| crystal | space group | system | functional | result |
|---|---|---|---|---|
| Hg4TeSSe2 | P3m1 | 1 + 1 superlattice | PBEsol | calculated density 7.886 g/cc; mean nearest-neighbour distance 2.640 angstrom; lattice parameter a 4.364 angstrom; cell length c 14.30 angstrom; mean interatomic distance between sulfur and its 4 nearest neighbouring atoms 2.601 angstrom; mean interatomic distance between tellurium and its 4 nearest neighbouring atoms 2.778 angstrom |
| Co2Pd2GeSi3 | Pm | - | PBEsol | calculated density 7.661 g/cc; mean nearest-neighbour distance 2.311 angstrom; lattice parameter a 5.359 angstrom; b lattice parameter 3.257 angstrom; cell length c 6.056 angstrom; β (conventional cell) 90.38 deg |
| ordered InP$_{0.5}$Sb$_{0.5}$ | P$\bar{4}$m2 | - | PBEsol | calculated density 5.329 g/cc; mean nearest-neighbour distance 2.642 angstrom; lattice parameter a 4.379 angstrom; cell length c 6.215 angstrom; mean interatomic distance between antimony and its 4 nearest neighbouring atoms 2.778 angstrom |
| InTlY$_2$O$_2$Se$_2$ | Pmm2 | superlattice with a 1 + 1 repeat | PBE | calculated density 4.895 g/cc; mean nearest-neighbour distance 2.491 angstrom; lattice parameter a 3.815 angstrom; b lattice parameter 4.630 angstrom; cell length c 13.19 angstrom; mean interatomic distance between thallium and its 4 nearest neighbouring atoms 2.995 angstrom |
| TiSnSe2S2 | P3m1 | 2 + 2 superlattice | PBE+D3(BJ) | calculated density 4.866 g/cc; mean nearest-neighbour distance 2.546 angstrom; lattice parameter a 3.605 angstrom; cell length c 11.79 angstrom; mean interatomic distance between sulfur and its 3 nearest neighbouring atoms 2.501 angstrom; mean interatomic distance between selenium and its 3 nearest neighbouring atoms 2.635 angstrom |
| PdCoFe | P3m1 | - | PBEsol | calculated density 9.923 g/cc; mean nearest-neighbour distance 2.484 angstrom; lattice parameter a 2.630 angstrom; cell length c 6.178 angstrom; mean interatomic distance between palladium and its 12 nearest neighbouring atoms 2.632 angstrom |
| ordered W$_{0.5}$Mo$_{0.5}$SeS | P$\bar{6}$m2 | superlattice with a 4 + 4 repeat | PBE+D3(BJ) | calculated density 7.505 g/cc; mean nearest-neighbour distance 2.458 angstrom; lattice parameter a 3.212 angstrom; cell length c 24.86 angstrom; mean interatomic distance between selenium and its 3 nearest neighbouring atoms 2.522 angstrom; mean interatomic distance between sulfur and its 3 nearest neighbouring atoms 2.413 angstrom |
| ordered Cd$_{0.75}$Zn$_{0.25}$Te$_{0.25}$S$_{0.25}$Se$_{0.5}$ | Pm | superlattice with a 1 + 1 repeat | PBEsol | calculated density 5.538 g/cc; lattice parameter a 6.939 angstrom; b lattice parameter 4.254 angstrom; cell length c 7.316 angstrom; β (conventional cell) 90.41 deg; mean interatomic distance between sulfur and its 4 nearest neighbouring atoms 2.491 angstrom |
| H2Cd2O2BrCl | P3m1 | 3 + 3 superlattice | PBEsol | calculated density 5.049 g/cc; mean nearest-neighbour distance 1.739 angstrom; lattice parameter a 3.697 angstrom; cell length c 31.19 angstrom; mean interatomic distance between chlorine and its 6 nearest neighbouring atoms 2.694 angstrom; mean interatomic distance between bromine and its 6 nearest neighbouring atoms 2.786 angstrom |
| TaNbCN | P-6m2 | 4 + 4 superlattice | PBEsol | calculated density 11.35 g/cc; mean nearest-neighbour distance 2.219 angstrom; lattice parameter a 2.978 angstrom; cell length c 22.86 angstrom; mean interatomic distance between nitrogen and its 6 nearest neighbouring atoms 2.235 angstrom; mean interatomic distance between carbon and its 6 nearest neighbouring atoms 2.236 angstrom |
| ordered Cd$_{0.5}$Zn$_{0.5}$S$_{0.5}$Se$_{0.5}$ | R3m | - | PBE | calculated density 4.832 g/cc; mean nearest-neighbour distance 2.440 angstrom; lattice parameter a 4.123 angstrom; cell length c 20.23 angstrom; mean interatomic distance between zinc and its 4 nearest neighbouring atoms 2.471 angstrom |
| ScTlS2 | R-3m | - | PBEsol | calculated density 5.862 g/cc; mean nearest-neighbour distance 2.714 angstrom; lattice parameter a 3.737 angstrom; cell length c 22.03 angstrom; mean interatomic distance between sulfur and its 3 nearest neighbouring atoms 2.577 angstrom |
| Ni$_2$PtPdCo$_2$Fe$_2$ | Pmmm | superlattice with a 1 + 1 repeat | PBEsol | calculated density 11.36 g/cc; mean nearest-neighbour distance 2.535 angstrom; lattice parameter a 3.572 angstrom; b lattice parameter 3.598 angstrom; cell length c 7.374 angstrom; mean interatomic distance between palladium and its 12 nearest neighbouring atoms 2.558 angstrom |
| TiVC$_2$ | R$\bar{3}$m | - | PBE | calculated density 5.356 g/cc; mean nearest-neighbour distance 2.107 angstrom; lattice parameter a 2.994 angstrom; cell length c 14.71 angstrom; mean interatomic distance between titanium and its 6 nearest neighbouring atoms 2.146 angstrom |
| ordered Cd$_{0.5}$Mg$_{0.5}$O | P$\bar{4}$m2 | - | PBEsol | calculated density 5.053 g/cc; mean nearest-neighbour distance 2.036 angstrom; lattice parameter a 3.378 angstrom; cell length c 4.858 angstrom; mean interatomic distance between magnesium and its 4 nearest neighbouring atoms 1.987 angstrom |
| In$_2$Ga$_2$P$_2$BiSb | P3m1 | superlattice with a 1 + 1 repeat | PBEsol | calculated density 5.737 g/cc; mean nearest-neighbour distance 2.566 angstrom; lattice parameter a 4.214 angstrom; cell length c 14.34 angstrom; mean interatomic distance between antimony and its 4 nearest neighbouring atoms 2.708 angstrom; mean interatomic distance between bismuth and its 4 nearest neighbouring atoms 2.806 angstrom |
| ordered Sn$_{0.5}$Ge$_{0.5}$S$_{0.25}$Se$_{0.75}$ | Pm | superlattice with a 2 + 2 repeat | rev-vdW-DF2 | calculated density 5.442 g/cc; mean nearest-neighbour distance 2.617 angstrom; lattice parameter a 4.462 angstrom; b lattice parameter 3.980 angstrom; cell length c 11.20 angstrom; β (conventional cell) 90.19 deg |
| ordered Si$_{0.5}$Ge$_{0.5}$ | I$\bar{4}$m2 | superlattice with a 3 + 3 repeat | PBEsol | calculated density 3.926 g/cc; mean nearest-neighbour distance 2.390 angstrom; lattice parameter a 3.925 angstrom; cell length c 16.59 angstrom; mean interatomic distance between silicon and its 4 nearest neighbouring atoms 2.380 angstrom; mean interatomic distance between germanium and its 4 nearest neighbouring atoms 2.422 angstrom |
| ordered Al$_{0.5}$Ga$_{0.5}$N | P$\bar{6}$m2 | superlattice with a 3 + 3 repeat | PBE | calculated density 4.772 g/cc; mean nearest-neighbour distance 1.914 angstrom; lattice parameter a 3.316 angstrom; cell length c 13.68 angstrom; mean interatomic distance between aluminum and its 5 nearest neighbouring atoms 2.006 angstrom; mean interatomic distance between gallium and its 5 nearest neighbouring atoms 2.115 angstrom |
| ordered Al$_{0.5}$In$_{0.5}$BSb$_2$ | P$\bar{4}$m2 | superlattice with a 2 + 2 repeat | PBE | calculated density 5.357 g/cc; mean nearest-neighbour distance 2.468 angstrom; lattice parameter a 4.066 angstrom; cell length c 24.39 angstrom; mean interatomic distance between indium and its 4 nearest neighbouring atoms 2.790 angstrom; mean interatomic distance between aluminum and its 4 nearest neighbouring atoms 2.640 angstrom |
| ordered In$_{0.5}$Al$_{0.25}$Ga$_{0.25}$Sb$_{0.5}$As$_{0.5}$ | Pm | superlattice with a 1 + 1 repeat | PBEsol | calculated density 5.228 g/cc; mean nearest-neighbour distance 2.550 angstrom; lattice parameter a 7.472 angstrom; b lattice parameter 4.329 angstrom; cell length c 7.490 angstrom; β (conventional cell) 109.3 deg |
| YLaGd$_2$O$_6$ | P3m1 | superlattice with a 1 + 1 repeat | PBEsol | calculated density 7.447 g/cc; mean nearest-neighbour distance 2.318 angstrom; lattice parameter a 3.743 angstrom; cell length c 11.73 angstrom; mean interatomic distance between lanthanum and its 7 nearest neighbouring atoms 2.465 angstrom; mean interatomic distance between yttrium and its 7 nearest neighbouring atoms 2.378 angstrom |
| ordered Mo$_{0.5}$W$_{0.5}$N | P3m1 | superlattice with a 2 + 2 repeat | PBEsol | calculated density 12.91 g/cc; mean nearest-neighbour distance 2.145 angstrom; lattice parameter a 2.833 angstrom; cell length c 11.40 angstrom; mean interatomic distance between molybdenum and its 6 nearest neighbouring atoms 2.171 angstrom; mean interatomic distance between tungsten and its 6 nearest neighbouring atoms 2.168 angstrom |
| Ta2Nb2C2TeS | Pmn21 | 2 + 2 superlattice | PBE | calculated density 10.15 g/cc; mean nearest-neighbour distance 2.386 angstrom; lattice parameter a 3.132 angstrom; b lattice parameter 6.608 angstrom; cell length c 11.56 angstrom; mean interatomic distance between tellurium and its 6 nearest neighbouring atoms 2.699 angstrom |